compound; system; functional; remark; result
α-cristobalite SiO2(101) with 2.4 OSiMe3 and 2.4 OH per nm²; reaction O-H* + AlMe3 → O-AlMe2* + CH4 (first ligand exchange), 1.63 nm² cell; rev-vdW-DF2//r²SCAN+rVV10; "r2SCAN+rVV10 missed its lab check on barriers; includes a rearrangement after desorption"; overall barrier (largest rise from any state to a later one, desorption included) 0.46 eV
Ni(111) with 1.2 Cl per nm² on its terrace; etch step *Ni + *Cl → NiCl(g) (the Ni is an adatom, and takes Cl from the terrace), 0.83 nm² cell; r²SCAN+rVV10; "not checked against measurements; a higher saddle may lie on the way; the open-shell product is less sure"; overall barrier (largest rise from any state to a later one, desorption included) 3.62 eV
amorphous HfO₂ (6.7 F nm⁻²); ligand transfer F* + Al(CH3)3 → CH3* + AlF(CH3)2, which hands CH3 to a top Hf atom (originally bonded to 5 F and 1 O), surface unit cell of 1.19 nm²; ωB97M-V//r²SCAN+rVV10; "r2SCAN+rVV10 missed its lab check on barriers; a higher saddle may lie on the way; a lower path may exist; a more strongly bound state lies off this path; one patch of a glass that a learned potential made; the surface is metastable, as it has a lower form"; overall barrier (largest rise from any state to a later one, desorption included) 1.68 eV
inward migration of atomic nitrogen at the (100) surface of rhodium; N_ads → N_sub for the weakest-bound of 6 adatoms per cell (10.4 atoms nm⁻²), minimum-energy sites, subsurface site taken within the first 2.15 Å, coadsorbates staying on the surface; BEEF-vdW on rescaled rev-vdW-DF2 geometries; "not checked against measurements; metastable, as a structure with two adatoms bonded lies lower; a lower route may have been missed"; overall barrier (without zero-point energy) 0.68 eV
diffusion of O toward the bulk at the stepped Ir(211) surface; O_ads → O_sub for the weakest-bound of 4 adatoms per cell (5.5 atoms nm⁻²), minimum-energy sites, subsurface site taken within the first 2.15 Å, coadsorbates staying on the surface; RPBE on rescaled rev-vdW-DF2 geometries; "not checked against measurements; the highest saddle may be that of a move along the surface; the saddle leads to a state with a displaced host atom"; overall barrier (without zero-point energy) 2.25 eV
hydroxylated α-Al₂O₃(11̄02) with 4.1 terminal and 4.1 bridging OH per nm²; etch step *Al + *OH + HI(g) → *Al-I + H2O(g) (HI turning OH into H2O), 1.22 nm² supercell; HSE06-D3(BJ)//r²SCAN+rVV10; "not checked against measurements; a better way to the gas may need less; no saddle was found"; overall barrier (largest rise from any state to a later one, desorption included) 1.44 eV